Simulation summary

| formula | method | energy relative to the C2/c structure [meV/atom] |
|---|---|---|
| fluorite-type SiO2 | PBE+D3 | 995.2 |